Crystal  Symmetry  Theory  Remark  Result  observed
orthorhombic ordered Ca₀.₅Sr₀.₅SnO₃  Pmm2, No. 25  PBE  doubtful  harmonic average of the effective mass of holes over crystal directions 1.460 m_0  -
rhombohedral MgSiO₃  R3c, No. 161  rigid-ion Morse (force field)  -  G_VRH 93.34 GPa; Young's modulus (Voigt–Reuss–Hill average) 243.6 GPa; elastic modulus C11 423.3 GPa; elastic modulus C12 174.7 GPa; elastic modulus C13 97.70 GPa; elastic modulus C33 324.2 GPa  MgSiO3 (orthorhombic perovskite, Pnma): shear modulus = 184 GPa; MgSiO3 (phase not stated): Young's modulus = 90 GPa (ceramic)